| Crystal | Space group | Case | Functional | Remark | Result |
|---|---|---|---|---|---|
| LiRuIn2 | Fm-3m, cubic | no grain boundaries, completely diffuse surface scattering, orientation average | PBEsol + a Boltzmann size-effect model | not checked against measurements; its bulk resistivity comes from a calculation that missed its lab check | line resistivity at 295 K (5 nm CD, aspect ratio 1) 29.2 μΩ-cm; line resistivity at 295 K (10 nm CD, aspect ratio 1) 19.5 μΩ-cm; line resistivity at 295 K (20 nm CD, aspect ratio 1) 14.7 μΩ-cm; line resistivity at 295 K (50 nm CD, aspect ratio 1) 11.8 μΩ-cm |
| Ta2Be | I4/mcm, tetragonal | no grain boundaries, completely diffuse surface scattering, orientation average | r²SCAN + a Boltzmann size-effect model | not checked against measurements; its bulk resistivity comes from a calculation that missed its lab check | line resistivity at 295 K (5 nm CD, aspect ratio 1) 56.3 μΩ-cm; line resistivity at 295 K (10 nm CD, aspect ratio 1) 43.4 μΩ-cm; line resistivity at 295 K (20 nm CD, aspect ratio 1) 37.2 μΩ-cm; line resistivity at 295 K (50 nm CD, aspect ratio 1) 33.7 μΩ-cm |
| L1₂-ordered Pt3Ag | - | (110)-oriented single crystal, current in the (110) plane at 90° to [001], completely diffuse boundary scattering at the surfaces | r²SCAN + a Boltzmann size-effect model | not checked against measurements; its bulk resistivity comes from a calculation that missed its lab check | line resistivity at 295 K (5 nm CD, aspect ratio 1) 20.2 μΩ-cm; line resistivity at 295 K (10 nm CD, aspect ratio 1) 15.3 μΩ-cm; line resistivity at 295 K (20 nm CD, aspect ratio 1) 12.4 μΩ-cm |
| Mg2Ni3P | R-3m, rhombohedral | (10-11)-oriented single crystal, current in the (10-11) plane at 90° to [01-1-1], completely diffuse boundary scattering at the surfaces | r²SCAN + a Boltzmann size-effect model | not checked against measurements; its bulk resistivity comes from a calculation that missed its lab check | line resistivity at 295 K (5 nm CD, aspect ratio 1) 49.6 μΩ-cm; line resistivity at 295 K (10 nm CD, aspect ratio 1) 35.1 μΩ-cm; line resistivity at 295 K (20 nm CD, aspect ratio 1) 27.9 μΩ-cm |